According to rev-vdW-DF2, the reaction SiHOC(CH3)(CHC(CH3)(O))* → acac* + SiH* on Mo(111) (acac: acetylacetonate) (remark: this method missed its lab check; the barrier may be far too high, as the path may not begin at the reactant's lowest pose; no saddle, as the path falls straight to the products) has a ΔE_max of the proposed path vs. adsorbed reactant of 0.42 eV.

According to r²SCAN+rVV10//rev-vdW-DF2, the reaction Ru(CH3NC(CH2)NCH3)(Me-amd)* → Ru(Me-amd)* + CH3NC(CH2)NCH3* on Ru(10-11) (Me-amd: N,N'-dimethylacetamidinate) (remark: the same calculation in rev-vdW-DF2 missed its lab check; no saddle was found on the path) has a ΔE_max of the proposed path vs. adsorbed reactant of 1.86 eV.

According to RPBE//rev-vdW-DF2, cleavage of a bond to H in SiHN(C(CH3)(NCH3))(CH3)* forming SiN(C(CH3)(NCH3))(CH3)* and H* on rhodium (111) (remark: no saddle, as the path falls straight to the products; the top lies below the separated reactants or products) has a ΔE_max of the proposed path vs. adsorbed reactant of -0.27 eV.